Compound; System; Theory; Remark; Length of the breaking N-N bond at the TS [Å]; Transition-state imaginary-mode wavenumber with immobile slab atoms, sign dropped [cm⁻¹]; q_Bader(ads) at the TS [e]; ZPE(TS) − ZPE(reactant state) [eV]
N-transfer step from adsorbed NH₂N to the Rh(211) surface, NH₂N* → NH₂* + N*; -; rev-vdW-DF2; -; 1.80; 382; -0.57; -0.04
the reaction N2* → 2 N* on Ir(111) precovered with 13.6 F per nm²; 1.03 nm² cell; rev-vdW-DF2; the barrier may be too high, as the path starts above the reactants' lowest state; 1.88; 404; -0.38; -0.07
NH₂NH(a) → NH₂(a) + NH(a) on the tungsten (110) surface; -; rev-vdW-DF2; -; 1.87; 526; -0.79; -0.12